First-principles data

| Formula | Symmetry | Functional | Result | lab value |
|---|---|---|---|---|
| AgAuS | Fddd | r²SCAN+rVV10 | mass per unit volume 9.12 g/cm3; cohesive energy 3.43 eV atom⁻¹ | AgAuS (petrovskaite): density = 9.44 g/cm³ (X-ray density) |
| RbNaFe2O4 | C2221 | PBE | mass per unit volume 3.69 g/cm3; energy above the convex hull of competing phases 39 meV atom⁻¹; cohesive energy 4.50 eV atom⁻¹ | - |
| Li2 Ni3 O8 Ru1 | P-1 | r²SCAN+U | mass per unit volume 4.98 g/cm3; energy above the convex hull of competing phases 81 meV atom⁻¹ | - |
| Co2 Cs2 O5 | R-3m | r²SCAN+U | mass per unit volume 4.51 g/cm3; energy above the convex hull of competing phases 131 meV atom⁻¹ | - |
| Cr1 F5 K2 O1 | Cmcm | r²SCAN+U | mass per unit volume 2.97 g/cm3; energy above the convex hull of competing phases 36 meV atom⁻¹ | - |
| Hg1 N2 O6 | P2_1/c | r²SCAN+rVV10 | mass per unit volume 4.91 g/cm3; cohesive energy 3.40 eV atom⁻¹ | Hg1 N2 O6 (phase not stated): density = 4.3 g/cm³ (298 K) |
| Cr1 F4 Rb2 | P2_1/c | r²SCAN+U+rVV10 | mass per unit volume 3.89 g/cm3; energy above the convex hull of competing phases 90 meV atom⁻¹ | - |
| Be1 F6 Si1 | Fm-3m | r2SCAN | mass per unit volume 3.11 g/cm3; energy above the convex hull of competing phases 124 meV atom⁻¹; cohesive energy 5.02 eV atom⁻¹ | - |
| Ag1 Na1 O1 | I4/mmm | r²SCAN+rVV10 | mass per unit volume 4.86 g/cm3; energy above the convex hull of competing phases -16 meV atom⁻¹; cohesive energy 3.28 eV atom⁻¹ | - |
| Rh4 Y3 Zr1 | P4/mmm | r2SCAN | mass per unit volume 8.22 g/cm3; energy above the convex hull of competing phases 9 meV atom⁻¹; N(EF) 0.58 per eV per atom | - |
| TlYBr4 | P2/c | r²SCAN+rVV10 | mass per unit volume 4.89 g/cm3; energy above the convex hull of competing phases 49 meV atom⁻¹; cohesive energy 3.82 eV atom⁻¹ | - |
| ReNiP | Pnma | r2SCAN | mass per unit volume 12.84 g/cm3; energy above the convex hull of competing phases 141 meV atom⁻¹; cohesive energy 5.47 eV atom⁻¹; N(EF) 0.35 per eV per atom | - |
| Pt4 S1 Se3 | P-42m | r²SCAN+rVV10 | mass per unit volume 10.56 g/cm3; energy above the convex hull of competing phases 54 meV atom⁻¹; cohesive energy 4.82 eV atom⁻¹ | - |
| KCuMoS4 | P4/nbm | r2SCAN | mass per unit volume 2.97 g/cm3; energy above the convex hull of competing phases 21 meV atom⁻¹; cohesive energy 4.00 eV atom⁻¹ | - |
| Cu2 Mg1 Ti1 | P4/mmm | r2SCAN | mass per unit volume 5.57 g/cm3; energy above the convex hull of competing phases 48 meV atom⁻¹; cohesive energy 3.62 eV atom⁻¹; N(EF) 0.53 per eV per atom | - |
| Fe2TiO5 (ferric titanate) | C2/c | r²SCAN+U | mass per unit volume 4.74 g/cm3; energy above the convex hull of competing phases 32 meV atom⁻¹ | density = 4.81 g/cm³ (monoclinic, V3O5 type, single crystal, directly measured density, not X-ray) |